Calculated properties

formula & symmetry & theory & ΔH$_f$ [eV per atom] \\
\hline
orthorhombic La$_2$ScIn$_2$ & Immm, no. 71 & r²SCAN & -0.5 \\